## W₂AlN in P6₃/mmc, No. 194, boron on the nitrogen site, 1/8 substitution
r²SCAN results
remark: doubtful: it includes the strain energy of another functional's geometry
energy of substitution: 0.50 eV

## La3Al11 in C2/m, Zn substituting for Al (12-fold site), 1 in 22
LDA results
remark: doubtful: it includes the strain energy of another functional's geometry
energy of substitution: 0.12 eV

## Ti₂HfCN₂ in P3̄m1, No. 164, zirconium on the titanium site, 1/8 substitution
PBEsol results
energy of substitution: 0.25 eV

## Li₂NbBiO₆ in R3, No. 146, tin on the bismuth site, 1/4 substitution
PBEsol results
energy of substitution: -0.70 eV

## NiRu₃Al₄ in Im3̄m, No. 229, palladium on the nickel site, 1/4 substitution
PET-OMat-S (machine-learned potential) results
energy of substitution: -0.56 eV

## SnP in P3̄m1, No. 164, lead on the tin site, 1/18 substitution
PBE results
energy of substitution: 0.15 eV

## CdI₂, thallium on the cadmium site in a sheet, 1/12 substitution
PET-OMat-S (machine-learned potential) results
energy of substitution: 0.65 eV

## Ga₃PAs₂ in P3m1, No. 156, selenium on the phosphorus site, +0.5% biaxial strain in the (0001) plane (cubic {111}), 1 in 4 substituted
LDA results
remark: doubtful: it includes the strain energy of another functional's geometry
energy of substitution: 0.19 eV